First-principles data

Within PBEsol, Cs2CaI3Cl (space group Immm) is found to have a volume per atom of 44.5 A^3/atom.

Within r²SCAN+SOC, the (11-20) surface of LaZrPd2Sb2 (space group P-3m1) (9.1 Å film) is found to have a density of states N(E) averaged over approximately EF ± 0.2 eV of 0.679 states/eV per atom.

Within PBEsol, the (11-20) V3Cr4 surface (space group R3m) (4.0-Å-thick slab) is found to have a work function φ of 4.70 eV.

the (010) Mg2CdZnSe4 surface (space group Cm) (6.3-Å-thick slab) was studied in LDA, where its VBM depth below vacuum equals 6.20 eV.